Simulation summary

Crystal  Space group  System  Theory  Remark  Result
the reaction NH2* + O* → NH* + OH* on Ir(100)  -  -  harmonic transition-state theory on optB88-vdW//rev-vdW-DF2  the same calculation in rev-vdW-DF2 missed its lab check on barriers  log10 of the backward rate constant in s⁻¹ (300 °C, per site at unit coverages) 11.6
MgO  Fm-3m  N on O's site next to a vacancy of O, charge 0, spin 1/2, about C2v symmetry, nucleus: Mg with 5 O at 2.02 to 2.10 Å, 3.12 Å from the atom with the most spin, mean of 2 alike  DD-PBE0 on HSE06 geometries  -  quadrupole coupling eQVzz/h of ²⁵Mg 6.18 MHz; net spin on the atom (in its Voronoi cell) 0.126 electrons
S on Si's site with added H near the interface of pseudomorphic Si0.75Ge0.25 on Si(001)  -  Si side of interface 1, d = 3.4 Å  DFT-HSE06  one site in one model  net spin moment (charge state +1) 0.00 μB
amorphous GaZnO_x (Ga/Zn = 1/2)  -  Zn atom (bonded to 4 O at 1.94 to 2.05 Å), undefected host, quenched structure no. 7  LAK on r2SCAN geometries  such values missed their lab check; a learned potential made the glass  quadrupole coupling C_Q of ⁶⁷Zn -16.7 MHz